Calculations on an ordered monolayer of the alcohol C18H38O (R-OH → RO* + ½ H2, R = octadecyl) on (111) face of bare rhodium (4.6 × 10¹⁴ molecules/cm², 2 per cell) with rev-vdW-DF2 (remark: not checked against measurements) yield a ΔE_rxn per molecule (vs uncoated surface + gas, negative if favourable) of -1.78 eV, an area-normalized reaction energy with respect to the uncoated substrate and the vapor (negative values favorable) of -8.2 eV/nm² and a work function of the surface without the monolayer of 5.46 eV.
With GGA-PBEsol, we obtain for monoclinic Hf0.5Zr0.5O2 (P21/c) missing 1.56% of its O atoms, with the resulting vacancies uncompensated (epitaxially strained to the (111) plane of the polar phase at +2% biaxial strain, in its own lowest-energy orientation, single Hf16Zr16O63 SQS) (remark: not checked against measurements) a ΔE vs. polar Pca21 film of -21.6 meV per formula unit.
Calculations on NbF5·py(g) → NbF5(g) + py(g) (py: pyridine) with B2GP-PLYP-D3(BJ)//ωB97X-D3(BJ) (remark: not checked against measurements) yield a 0 K bond dissociation energy of 1.39 eV.
With PBEsol on HSE06 geometries, we obtain for a B–F defect pair (B_Mg–F_O) in magnesium oxide (Fm-3m) (charge -1, spin 1/2, about Cs symmetry, nucleus: Mg with 5 O at 2.02 to 2.42 Å and 1 B at 2.25 Å, 2.25 Å from the atom with the most spin) an e²qQ/h for ²⁵Mg of -10.4 MHz and a spin density integrated over the atom's Voronoi cell of 0.080 electrons.
Calculations on one nickel atom incorporated substitutionally on the titanium sublattice 4.5 Å beneath the C49-TiSi2(021) surface terminated by silicon (a < c < b setting, Ni displaced off-site) with r2SCAN+rVV10 on rescaled rev-vdW-DF2 geometries (remark: the same calculation in rev-vdW-DF2 missed its lab check on pure metals; the real surface would probably be partly covered by its own adatoms) yield a formation energy of substitutional Ni with respect to elemental solid Ti and ferromagnetic bulk Ni of 2.71 eV.
With GGA-PBEsol, we obtain for polar orthorhombic (Pca21) ZrO2 with Al on 6.25% of the cation sites and Ta on 6.25% of the cation sites (-2% biaxially strained (001) film, disorder represented by a single Zr28Al2Ta2O64 SQS, concerted polarization flip, polar and spacer layers exchanging roles) (remark: the same calculation in r2SCAN+rVV10 missed its lab check; real films switch at far lower fields) a forward-switching intrinsic Ec, from the steepest gradient of the energy–polarization path of 9.6 MV/cm and an intrinsic coercive field from max. dE/dP along the path, backward switching of 9.1 MV/cm.
Calculations on a Zn atom (bonded to 5 O at 2.01 to 2.17 Å) in amorphous oxide with a metal composition of In:Ga:Zn = 5:1:6 (sample 6, generated by quenching, no defect introduced) with LAK on r2SCAN geometries (remark: such values missed their lab check; a learned potential made the glass) yield a ⁶⁷Zn NMR quadrupolar coupling parameter C_Q of 15.2 MHz.
With harmonic transition-state theory on optB88-vdW//rev-vdW-DF2, we obtain for the reaction TiCpCl2* → TiCpCl* + Cl* on Si-terminated TiSi(210) (axes b < c < a) (remark: the same calculation in rev-vdW-DF2 missed its lab check on barriers) a decadic logarithm of the forward rate coefficient in s⁻¹ at 200 °C of 8.1, a decadic logarithm of the forward rate coefficient in s⁻¹ at 300 °C of 8.9, a decadic logarithm of the forward rate coefficient in s⁻¹ at 400 °C of 9.5 and a log10 of the site-normalized backward rate constant in s⁻¹ at unit coverages, 300 °C of 10.8.
Calculations on interstitial C near the interface of Al2O3 on 4H-SiC(0001) (3.1 Å into the amorphous Al2O3 from interface 1, the Si face, (0001), of 4H-SiC against Al2O3, bonded to 1 Al + 2 O at charge +2, bonded to 4 Al at charge -4, Fermi level at the VBM of 4H-SiC, against graphite) with HISS (remark: one site in one model; includes a wider rearrangement of the stack; its depth differs with its charge; not checked against measurements) yield a defect formation energy E_f for q = -2 of 8.61 eV.
Calculations on a Cl atom (bonded to O of the surface) of reacted Cl2 (split into Cl (on Hf) and Cl (on O)) on bare, unpassivated (001) surface of the monoclinic polymorph of HfO2 (adsorbate coverage of 0.95 per nm²) with PBEsol ΔSCF on r2SCAN+rVV10 geometries (remark: its lab check passed, but had no case like this; the surface is metastable, as it has a lower form; other products may be lower; less sure, as electrons probably drifted into a level that the hole pulls down) yield a binding energy Eb of the chlorine 2p3/2 level with respect to the vacuum level of the surface without adsorbates (calibrated to one measured line) of 206.41 eV.
With rev-vdW-DF2//r2SCAN+rVV10, we obtain for a neutral Si atom on As's site in bare AlAs(110) surface (slab model with a 1.36 nm² lateral cell) (remark: r2SCAN+rVV10 missed its lab check; includes a rearrangement of the surface) an energy change on moving the atom from the sixth layer to the second layer of -0.12 eV.
With PW6B95-D3(BJ)//ωB97X-D3(BJ), we obtain for the addition reaction MoOCl4 + H2S → Mo(OH)(SH)Cl4 in the gas phase (remark: not checked against measurements) a molar reaction enthalpy ΔrH at T = 298 K of 68.3 kJ/mol.
With DFT-LDA, we obtain for polar orthorhombic (Pca21) Hf0.5Zr0.5O2 with Ca on 3.12% of the cation sites and Ta on 6.25% of the cation sites (stress-free, one quasi-random Zr15Hf14Ta2CaO64 cell) an average clamped static dielectric constant of 23.1, a static dielectric constant along the long a axis at fixed strain of 20.5, a strain-clamped static dielectric constant εbb of 25.6 and a static dielectric tensor component ε33 at fixed strain, with 3 along the polar axis c of 23.3.
Calculations on NH2NH adsorbed on Ru(10-15) precovered with 8.9 NH per nm² (1.35 nm² cell) with RPBE//rev-vdW-DF2 (remark: the same calculation in rev-vdW-DF2 missed its lab check on clean surfaces) yield a formation energy relative to NH3(g) and H2(g) of 2.62 eV and a change in adsorption energy relative to the clean surface (positive = weaker binding) of 1.67 eV.
With HSE06 ΔSCF on r2SCAN+rVV10 geometries, we obtain for an O atom (bonded to Ru) of intact adsorbed RuO4 on clean In0.5Ga0.5As(110) (adsorbate coverage of 0.69 per nm²) (remark: its lab check passed, but had no case like this; the alloy is an ordered stand-in; a bond of the surface opens; less sure, as electrons probably drifted into a level that the hole pulls down) a binding energy Eb of the oxygen 1s level with respect to the vacuum level of the surface without adsorbates (calibrated to one measured line) of 536.04 eV.
Calculations on the reaction H* + H* → H2(g) (recombinative desorption) at two bonded surface atoms (In-H and P-H) on otherwise clean InP(111)A 2×2 surface (slab model with a 1.80 nm² lateral cell) with transition-state theory on HSE06-D3(BJ)//r2SCAN+rVV10 (remark: r2SCAN+rVV10 missed its lab check on barriers; a higher saddle may lie on the way) yield a base-10 logarithm of the barrier-crossing rate constant in s⁻¹ at 400 °C of 1.4, a base-10 logarithm of the barrier-crossing rate constant in s⁻¹ at 550 °C of 3.6 and a base-10 logarithm of the barrier-crossing rate constant in s⁻¹ at 700 °C of 5.1.
With r2SCAN+rVV10 on rev-vdW-DF2 geometries, we obtain for an ordered monolayer of the thiol C6H6S (R-SH → RS* + ½ H2, R = phenyl) on bare θ-TaN(0001), ending in Ta (3.84 molecules per nm², 2 per cell) (remark: not checked against measurements; the uncoated surface has a lower, rebuilt form; a ring has leant over, and binds through its carbons) a ΔE_rxn per molecule (vs uncoated surface + gas, negative if favourable) of -4.14 eV.
With rev-vdW-DF2, we obtain for one Re atom on free-standing monolayer 1H-NbS2 with one S vacancy in the upper face (at the transition state for passing through) a height relative to the layer mid-plane (negative below) of -0.77 Å, a Re Bader charge of 0.54 e, an atomic moment of rhenium by Hirshfeld analysis of 0.45 μB, a net magnetic moment (spin) of 0.74 μB, a shortest Re–S distance d_min of 2.33 Å and a shortest Re–Nb distance d_min of 2.68 Å.
Calculations on an O atom (bonded to 2 In and 1 Ga; 2.95 Å from the defect) at interstitial H (charge +1; as a hydroxyl; nearest metals Ga at 2.3 Å, Ga at 2.4 Å, In at 2.8 Å, Ga at 3.0 Å and Ga at 3.0 Å) in amorphous oxide of In and Ga in the atomic ratio 1:2 with LAK on r2SCAN geometries (remark: such values missed their lab check; a learned potential made the glass) yield a ¹⁷O QCC (C_Q) of -4.36 MHz.
Calculations on an O atom (bonded to 3 In at 2.02 to 2.15 Å) in amorphous oxide with a metal composition of In:Ga:Zn = 1:1:2 (sample 7, generated by quenching, no defect introduced) with LAK on r2SCAN geometries (remark: such values missed their lab check; a learned potential made the glass) yield a ¹⁷O QCC (C_Q) of 4.19 MHz.
With ωB97X-D3(BJ), we obtain for the TS of the protolysis Ta(OH)2F3(g) + H2O(g) → Ta(OH)3F2(g) + HF(g) (reaction path with 2S+1 = 1) an absolute value of the imaginary frequency of 183 cm^-1 and an overall charge on the first reactant's atoms by Hirshfeld (stockholder) partitioning of -0.04 e.
With DD-PBE0 on HSE06 geometries, we obtain for Ga on Zr's site in monoclinic ZrO2 (P21/c) (charge +1, spin 1, about C1 symmetry, nucleus: Ga with 5 O at 1.89 to 2.13 Å, part of the defect, 2.13 Å from the atom with the most spin) (remark: a lower, rearranged state exists; the isotropic part lacks core polarization) a Fermi contact term for ⁶⁹Ga of -46.8 MHz and a dipolar hyperfine coupling T(⁶⁹Ga) (A∥ = A_iso + 2T) of 0.55 MHz.
With r2SCAN+rVV10, we obtain for the band of the Si-O stretch of OH bonded to Si (mixed with the motion of the slab's own bonds; the higher in wavenumber of 2 such; 2 modes per cell) at the reacting site after the step Ru(chd)(CO)3 → Ru(chd)(CO)2* + CO (chd = 1,3-cyclohexadiene) on α-cristobalite SiO2(101) with 4.9 single silanols per nm² (1.6 nm² cell) (remark: not checked against measurements; the product may have lower forms) an infrared intensity per cell for polarization perpendicular to the surface of 77 km/mol.
Calculations on an ordered monolayer of the alcohol C8H18O (R-OH → RO* + H*, R = octyl, H* on a surface anion) on pristine (110) surface of rutile TiO2 (5.23 × 10¹⁴ molecules/cm², 2 per cell) with rev-vdW-DF2 (remark: this kind of calculation missed its lab check; sensitive to the slab's thickness; such changes were mostly too negative; protons moved, so the layer isn't quite the equation's product) yield a change in work function after coating, taken as the vacuum-level step with band bending neglected of -2.14 eV.